{"formula": "amorphous ternary oxide containing gallium and zinc in a mole ratio of 1 to 1", "case": "O atom (bonded to 1 Ga and 3 Zn; 2.73 Å from the defect) (the lower in coupling of 2 such) at an O vacancy (charge +2; the missing O was bonded to 2 Ga and 2 Zn; nearest metals Ga at 1.8 Å, Ga at 2.0 Å, Zn at 2.1 Å, Zn at 2.6 Å and Zn at 3.4 Å)", "xc": "r²SCAN", "remark": "such values missed their lab check; a learned potential made the glass", "¹⁷O QCC (C_Q) [MHz]": -3.81, "electric-field-gradient (EFG) asymmetry η": 0.22}
{"formula": "tungstenite (tungsten disulphide)", "sg": "P6_3/mmc, hexagonal", "case": "S-site Cl complexed with the H interstitial (Cl_S–H_i), 2H polytype, lattice fixed to experiment, defect charge 0, point group Cs", "xc": "RPBE", "H–W bond length at the defect [angstrom]": 1.633}
{"formula": "gaseous Si(CH2Ph)Cl3", "case": "name: (benzyl)trichlorosilane", "xc": "G0W0@ωB97X-D3(BJ)//ωB97X-D3(BJ)", "E_B of occupied level 13 (numbered from the HOMO, degenerate levels grouped) [eV]": 14.8, "E_B of occupied level 14 (numbered from the HOMO, degenerate levels grouped) [eV]": 15.9, "E_B of occupied level 15 (numbered from the HOMO, degenerate levels grouped) [eV]": 17.2, "E_B of occupied level 16 (numbered from the HOMO, degenerate levels grouped) [eV]": 17.6, "E_B of occupied level 17 (numbered from the HOMO, degenerate levels grouped) [eV]": 19.3, "E_B of occupied level 18 (numbered from the HOMO, degenerate levels grouped) [eV]": 19.9}
{"formula": "gaseous TaF4(NiPr2)⁺", "case": "doublet, cation of: (diisopropylamido)tetrafluorotantalum", "xc": "ωB97X-D3(BJ)", "remark": "the ion is at best metastable", "highest Hirshfeld-partitioned spin population at a single F center": 0.02, "summed Hirshfeld spin population over the diisopropylamido ligand atoms": 0.94}